First-principles data

r2SCAN+rVV10 gives charge-compensated In-doped tetragonal ZrO₂ (P42/nmc) with In on 6.25% of cation sites and vacancies on 1.56% of O sites (film constrained in plane to the (111) net of the polar phase, biaxially strained by +2%, own lowest-energy orientation, alloy modeled by one Zr₃₀In₂O₆₃ SQS) (remark: the tetragonal cell is distorted, and is tetragonal only on average) a mean bond distance of In to its bonded neighbours of 2.177 angstrom.